Simulation summary

r2SCAN gives the 193Ir Mössbauer spectrum of LaTiIr2Ga (I-4m2) a quadrupole splitting (Ir) of -5.05 mm/s, a field gradient Vzz (Ir) of -29.8 ×10²¹ V/m² and a field gradient's asymmetry (Ir) of 0.78.